DFT results

Pb4TiO6 (No. 9) was studied in r2SCAN meta-GGA (remark: signs depend on the cell's orientation), where its electro-optic coefficient r53 equals -0.53 pm/V, its electro-optic coefficient r42 equals -0.25 pm/V, its electro-optic coefficient r51 equals 0.24 pm/V and its electro-optic coefficient r21 equals -0.04 pm/V.
Within r2SCAN and r2SCAN+rVV10, InSe3 (P1) (remark: signs depend on the cell's orientation) is found to have an electro-optic coefficient r33 of 2.22 pm/V, an electro-optic coefficient r43 of -1.84 pm/V, an electro-optic coefficient r13 of -1.77 pm/V, an electro-optic coefficient r51 of -1.77 pm/V, an electro-optic coefficient r63 of 1.74 pm/V and an electro-optic coefficient r62 of -1.39 pm/V.
AgAuAl2Te4 (No. 121) was studied in r2SCAN and r2SCAN+rVV10 (remark: signs depend on the cell's orientation), where its electro-optic coefficient r41 equals 4.57 pm/V and its electro-optic coefficient r63 equals 3.95 pm/V.
Within r2SCAN meta-GGA, Cu2MgSiS4 (Pmn21) (remark: signs depend on the cell's orientation) is found to have an electro-optic coefficient r33 of -0.47 pm/V, an electro-optic coefficient r13 of -0.44 pm/V, an electro-optic coefficient r23 of 0.23 pm/V, an electro-optic coefficient r42 of 0.10 pm/V and an electro-optic coefficient r51 of -0.03 pm/V.
Ag2MgGeO4 (I-4) was studied in r2SCAN meta-GGA (remark: signs depend on the cell's orientation), where its electro-optic coefficient r63 equals 9.05 pm/V, its electro-optic coefficient r41 equals 6.54 pm/V, its electro-optic coefficient r13 equals -1.37 pm/V and its electro-optic coefficient r51 equals -0.56 pm/V.
chalcopyrite ZnSiP2 (No. 122) was studied in r2SCAN meta-GGA (remark: signs depend on the cell's orientation), where its electro-optic coefficient r41 equals -2.22 pm/V and its electro-optic coefficient r63 equals -2.21 pm/V.
GaAlAsP (No. 160) was studied in r2SCAN meta-GGA (remark: signs depend on the cell's orientation), where its electro-optic coefficient r22 equals -1.22 pm/V, its electro-optic coefficient r33 equals 1.08 pm/V, its electro-optic coefficient r13 equals -1.04 pm/V and its electro-optic coefficient r51 equals -0.95 pm/V.
Within r2SCAN meta-GGA, BaYMgNbO6 (No. 1) (remark: signs depend on the cell's orientation) is found to have an electro-optic coefficient r33 of -3.62 pm/V, an electro-optic coefficient r21 of 2.57 pm/V, an electro-optic coefficient r62 of 2.34 pm/V, an electro-optic coefficient r22 of 2.00 pm/V, an electro-optic coefficient r43 of -1.71 pm/V and an electro-optic coefficient r51 of 1.50 pm/V.
La3YSc4O12 (No. 6) was studied in r2SCAN meta-GGA (remark: signs depend on the cell's orientation), where its electro-optic coefficient r21 equals -0.10 pm/V, its electro-optic coefficient r31 equals -0.07 pm/V, its electro-optic coefficient r53 equals 0.06 pm/V and its electro-optic coefficient r51 equals 0.03 pm/V.
Within r2SCAN meta-GGA, LaSeF (P-6m2) (remark: signs depend on the cell's orientation) is found to have an electro-optic coefficient r22 of -6.81 pm/V.
PbBAsO5 (No. 144) was studied in r2SCAN meta-GGA (remark: signs depend on the cell's orientation), where its electro-optic coefficient r33 equals -1.55 pm/V, its electro-optic coefficient r22 equals 0.83 pm/V, its electro-optic coefficient r11 equals -0.65 pm/V, its electro-optic coefficient r41 equals 0.30 pm/V, its electro-optic coefficient r51 equals 0.21 pm/V and its electro-optic coefficient r13 equals -0.06 pm/V.
BaSrW2O8 (I-4m2) was studied in r2SCAN meta-GGA (remark: signs depend on the cell's orientation), where its electro-optic coefficient r13 equals 0.30 pm/V and its electro-optic coefficient r51 equals -0.23 pm/V.